DFT results

Task: estimate the DD-RSH-CAM result for a neutral Li interstitial in GeS2O8 [C2/m] (33-atom cell).
Answer: theoretical ε(lowest unoccupied) − ε(highest occupied) 3.708 eV, total magnetic moment per cell 1 Bohr magnetons and largest single-site spin moment (m_max) 0.344 Bohr magnetons